gaseous Zn(allyl)2, name: bis(allyl)zinc; PBE0-D3(BJ)//ωB97X-D3(BJ) (remark: not checked against measurements); vertical ionization energy 7.72 eV; adiabatic ionization energy 7.40 eV; adiabatic electron affinity (the anion is rearranged) 0.14 eV; anion vertical detachment energy (the anion is rearranged) 0.83 eV
gaseous RhCl3, name: rhodium trichloride; ωB97M-V//ωB97X-D3(BJ) (remark: a ground state's spin is unsure); electronic energy of the triplet relative to the singlet 0.06 eV; electronic energy of the quintet relative to the singlet 0.41 eV
Mo(110) with one threefold-site O atom per two top-layer Mo atoms (2×1 periodicity), O atom (in C8H8O2Ru; bonded to C, and to 2 Mo of the surface) of reacted tricarbonyl(1,3-cyclohexadiene)ruthenium (split into C8H8O2Ru (on Mo and O) and CO (on Mo)), surface concentration Γ = 0.89 nm⁻²; r²SCAN ΔSCF on r²SCAN+rVV10 geometries (remark: its lab check passed, but had no case like this; other products may be lower); core-level O 1s binding energy (from the Fermi level, calibrated to one measured line) 531.71 eV
cubic gallium monophosphide, substitutional W impurity at the Ga site (W$_{\mathrm{Ga}}$), total spin moment of 2 μB in the +1 charge state and 1 μB in the 0 charge state; HSE06; mass-weighted displacement ΔQ between the charge states (+1/0) 1.01 amu^½ Å; largest displacement of an atom between the charge states (+1/0) 0.03 Å
bare TiN(100), surface Ti atom (bonded to 5 N, and to O of the adsorbate; 0.1 Å below the adsorbate-free surface's top heavy atom; one of 3 alike) beside intact adsorbed tricarbonyl(2,3-dimethylbutadiene)ruthenium, coverage 0.86 per nm²; r²SCAN ΔSCF on r²SCAN+rVV10 geometries (remark: its lab check passed, but had no case like this); core-level Ti 2p3/2 binding-energy shift (relative to the substrate's own line) 0.21 eV; initial-state part of the Ti 2p3/2 shift (relative to the substrate's own line) 0.32 eV; final-state (screening) part of the Ti 2p3/2 shift (relative to the substrate's own line) -0.11 eV
monoclinic HfO2 in P21/c, F on O's site next to N on O's site, charge 0, on the O site with 3 Hf at 2.04 to 2.14 Å and the O site with 4 Hf at 2.14 to 2.25 Å, atom: Hf with 5 O at 2.05 to 2.23 Å, 1 N at 2.11 Å and 1 F at 2.31 Å, 2.1 Å from the defect; HSE06 ΔSCF on r²SCAN geometries (remark: such values missed their lab check, which had only other elements; the frozen core may make Hf's shifts 10 to 20% too large); core-level Hf 4f binding-energy shift (relative to the perfect crystal) -0.22 eV
vacancy-compensated Cd-doped Pca2₁ ZrO$_{2}$, Cd on 9.38% of cation sites and vacancies on 4.69% of O sites, cell and ions relaxed to zero stress, single Zr$_{29}$Cd$_{3}$O$_{61}$ SQS cell; r²SCAN+rVV10 (remark: the polar phase is strongly distorted); mean Bader charge of Cd 1.34 e; mean Bader charge of Zr 2.68 e; mean Bader charge of O -1.34 e
CH$_{3}$N(C)CH$_{2}$CNCH$_{2}$* + O* → CH$_{3}$N(C)CH$_{2}$CNCH* + OH* step on the (111) surface of Ni; harmonic transition-state theory on RPBE//rev-vdW-DF2; log10 of the forward rate constant in s⁻¹ (200 °C, per site at unit coverages) -0.4; log10 of the forward rate constant in s⁻¹ (300 °C, per site at unit coverages) 2.0; log10 of the forward rate constant in s⁻¹ (400 °C, per site at unit coverages) 3.7; log10 of the backward rate constant in s⁻¹ (300 °C, per site at unit coverages) 2.4
gaseous SnH2(NMe2)2⁺, doublet, cation of: bis(dimethylamido)dihydridotin; ωB97X-D3(BJ); N-Sn-N angle 101 degrees
hexagonal lanthanum sesquioxide, substitutional Sc impurity at the La site (Sc$_{\mathrm{La}}$), chemical potentials referenced to the elemental phases; HSE06 (remark: a hybrid suits this metal reservoir poorly; not checked against measurements); formation energy with Fermi level in mid gap 0.28 eV; most stable charge with Fermi level in mid gap 0.00 e; formation energy with Fermi level at valence band top (charge +2) -1.69 eV; formation energy with Fermi level at valence band top (charge 0) 0.28 eV; formation energy with Fermi level at valence band top (charge -1) 5.18 eV; formation energy with Fermi level at valence band top (charge -2) 10.15 eV
tetragonal zirconium(IV) oxide, Fe interstitial (Fe$_{\mathrm{i}}$), chemical potentials referenced to the elemental phases; HSE06 (remark: a lower state may be missing; a hybrid suits this metal reservoir poorly; not checked against measurements); formation energy with Fermi level at valence band top (charge 0) 4.25 eV
CHC(ads) on F-precovered Ru(0001) with an F areal density of 11.8 × 10^14 cm⁻², A = 1.02 nm²; optB88-vdW//rev-vdW-DF2 (remark: the same calculation in rev-vdW-DF2 missed its lab check on clean surfaces); formation energy (against CH4(g) and H2(g)) 3.91 eV; change in adsorption energy from the clean surface (positive if weaker) 1.94 eV
NiAl(110) (clean surface), C atom (in C2H6In; bonded to 3 H and In; one of 2 alike) of reacted InMe3 (split into C2H6In (on Al and Ni) and CH3 (on Al and Ni)), surface concentration Γ = 1.08 nm⁻²; r²SCAN+rVV10 (remark: other products may be lower); bond length C-H 1.09 Å; bond length C-In 2.19 Å; height above the adsorbate-free surface's top heavy atom 3.4 Å
gaseous AlMe2(NHtBu), name: (tert-butylamido)dimethylaluminium; PBE0-D3(BJ)//ωB97X-D3(BJ) (remark: not checked against measurements); adiabatic ionization energy 7.73 eV
the reaction IrCl(CO)* → IrCl* + CO* on Si-terminated IrSi(011) (axes b < a < c); rev-vdW-DF2 (remark: this method puts whole depositions too far uphill); reaction energy (each species adsorbed separately) 0.60 eV
aqueous cleavage of the Si-O bond of Si(OPO(OH)2)(OSiH3)2-OSiH3 (a cluster model of SiO2) by F⁻, extra explicit waters: 3, etchant: 1 M, mechanism: associative; ωB97M-V/C-PCM//B3LYP-D4 (remark: this method missed its lab check); Gibbs energy of the reactant complex relative to the separated reactants (25 °C) -23.6 kJ/mol; Gibbs energy of the first transition state relative to the separated reactants (Si-F forms and H transfer, 25 °C) -10.4 kJ/mol; Gibbs energy of the intermediate relative to the separated reactants (adduct, 25 °C) -30.1 kJ/mol; Gibbs energy of the second transition state relative to the separated reactants (Si-O breaks and H transfer, 25 °C) -11.6 kJ/mol; Gibbs energy of the product complex relative to the separated reactants (25 °C) -16.4 kJ/mol